DFT results

1. Ba2Mg3CdGe4 (C222): r2SCAN bulk modulus 49 GPa
2. Li2Ni3Si (R-3m): PBEsol bulk modulus 122 GPa
3. sodium triniobate (C2/c, #15): PBEsol bulk modulus 105 GPa
4. LaScCo4Ni2C2 (I4/mmm): PBEsol bulk modulus 200 GPa